{"formula": "Hg4SSe3", "sg": "P3m1", "case": "-1.2% biaxial strain in the (0001) plane", "xc": "Stillinger-Weber (force field)", "energy relative to the unstrained cell [meV/atom]": 2.302, "mean in-plane stress, positive in tension [GPa]": -1.137}
{"formula": "Hf3Zr2O10", "sg": "R-3m", "case": "+4.5% biaxial strain in the (10-10) plane", "xc": "PET-OMat-S (machine-learned potential)", "energy relative to the unstrained cell [meV/atom]": 42.41, "mean in-plane stress, positive in tension [GPa]": 12.91}
{"formula": "cadmium iodide", "case": "2D slab, +2% biaxial strain in its plane", "xc": "PET-MAD-S 1.6 (machine-learned potential)", "energy relative to the unstrained cell [meV/atom]": 4.293, "mean in-plane stress, positive in tension [N/m]": 0.625}
{"formula": "3C-SiC", "sg": "F-43m", "case": "-2% biaxial strain in the (001) plane", "xc": "PET-MAD-S 1.6+D3(BJ) (machine-learned potential)", "energy relative to the unstrained cell [meV/atom]": 10.55, "mean in-plane stress, positive in tension [GPa]": -8.510}
{"formula": "potassium tetrafluoropalladate(II)", "sg": "I4/mmm", "case": "-2% biaxial strain in the (001) plane", "xc": "PET-OMat-S (machine-learned potential)", "energy relative to the unstrained cell [meV/atom]": 3.745, "mean in-plane stress, positive in tension [GPa]": -1.730}
{"formula": "NaBa4Bi3O", "sg": "I4/mcm", "case": "+3% uniaxial strain along [001], other dimensions held", "xc": "MACE-MPA-0 (machine-learned potential)", "energy relative to the unstrained cell [meV/atom]": 4.967, "uniaxial stress, positive in tension [GPa]": 1.438}
{"formula": "BeZnSeTe", "sg": "Pmm2", "case": "+1.2% biaxial strain in the (100) plane", "xc": "DFT (LDA)", "energy relative to the unstrained cell [meV/atom]": 1.486, "mean in-plane stress, positive in tension [GPa]": 0.898}
{"formula": "CZTSe", "sg": "I-42m", "case": "-2% uniaxial strain along [001]", "xc": "DFT-PBEsol", "energy relative to the unstrained cell [meV/atom]": 1.194, "uniaxial stress, positive in tension [GPa]": -0.806}
{"formula": "Ge7Si3", "sg": "R3m", "case": "+4.5% uniaxial strain along [0001], other dimensions held", "xc": "Tersoff (force field)", "energy relative to the unstrained cell [meV/atom]": 22.34, "uniaxial stress, positive in tension [GPa]": 7.003}
{"formula": "TaNb4N5", "sg": "P-6m2", "case": "-1.2% biaxial strain in the (11-20) plane", "xc": "MACE-MPA-0 (machine-learned potential)", "energy relative to the unstrained cell [meV/atom]": 7.719, "mean in-plane stress, positive in tension [GPa]": -9.582}
{"formula": "rocksalt tin antimonide", "case": "+2% uniaxial strain along [111], other dimensions held", "xc": "MACE-MPA-0 (machine-learned potential)", "energy relative to the unstrained cell [meV/atom]": 2.253, "uniaxial stress, positive in tension [GPa]": 1.218}
{"formula": "rhombohedral barium titanate", "sg": "R3m", "case": "-3% biaxial strain in the (0001) plane", "xc": "PET-OMAD-S (machine-learned potential)", "energy relative to the unstrained cell [meV/atom]": 24.96, "mean in-plane stress, positive in tension [GPa]": -11.15}
{"formula": "Ga2TeSe", "sg": "R3m", "case": "+1% biaxial strain in the (0001) plane", "xc": "DFT (LDA)", "energy relative to the unstrained cell [meV/atom]": 1.496, "mean in-plane stress, positive in tension [GPa]": 0.900}
{"formula": "ZnSiO3", "sg": "C2/m", "case": "-1.6% biaxial strain in the (010) plane", "xc": "CHGNet 0.3.0 (machine-learned potential)", "energy relative to the unstrained cell [meV/atom]": 4.800, "mean in-plane stress, positive in tension [GPa]": -5.012}
{"formula": "ScTi3C4", "sg": "Cmmm", "case": "-1.5% biaxial strain in the (010) plane", "xc": "PET-MAD-S 1.6 (machine-learned potential)", "energy relative to the unstrained cell [meV/atom]": 7.919, "mean in-plane stress, positive in tension [GPa]": -8.211}
{"formula": "Pb2HfTiO6", "sg": "P4mm", "case": "+3% biaxial strain in the (001) plane, other dimensions held", "xc": "DFT (LDA)", "energy relative to the unstrained cell [meV/atom]": 24.70, "mean in-plane stress, positive in tension [GPa]": 9.871}